Compound  Case  Theory  Remark  C_Q (e²qQ/h) of ¹⁷O [MHz]
amorphous In-Ga-Zn oxide (In:Ga:Zn = 1:1:2)  O atom (bonded to 2 In and 2 Zn; to 2 In and 1 Zn without the defect; 1.81 Å from the defect) at an O vacancy (charge +2; the missing O was bonded to 2 In and 2 Zn; nearest metals Zn at 1.8 Å, In at 2.3 Å, In at 2.3 Å, Zn at 2.8 Å and Ga at 3.3 Å)  LAK on r2SCAN geometries  such values missed their lab check; a learned potential made the glass; the sign means little, as η is near 1  2.52
amorphous In-Ga-Zn-O (In:Ga:Zn = 4:1:1)  O atom (bonded to 3 In at 2.08 to 2.14 Å), melt-quench model no. 5, without defects  LAK on r2SCAN geometries  such values missed their lab check; a learned potential made the glass  3.78
amorphous oxide of In and Zn in the atomic ratio 2:1  O atom (bonded to 3 In and 2 Zn at 1.98 to 2.53 Å), melt-quench model no. 6, without defects  r2SCAN with semicore states  such values missed their lab check; a learned potential made the glass  -2.07
amorphous oxide of In and Ga in the atomic ratio 2:1  O atom (bonded to 1 In and 2 Ga; 2.85 Å from the defect) at an O vacancy (charge 0; the missing O was bonded to 3 In and 1 Ga; nearest metals In at 2.0 Å, In at 2.1 Å, In at 2.1 Å, Ga at 2.3 Å and Ga at 4.0 Å)  HSE06 on r2SCAN geometries  such values missed their lab check; a learned potential made the glass; it may ionize in a larger cell  5.00